Calculated properties

Q: What does BEEF-vdW give for rhombohedral VRu₃Te₆ (space group R3̄, #148) (remark: doubtful: the cell and its end members may not have kept one structure)?
A: The energy of mixing from Ru2Te3 and V2Te3 in the R-3 structure is -44.52 meV/atom.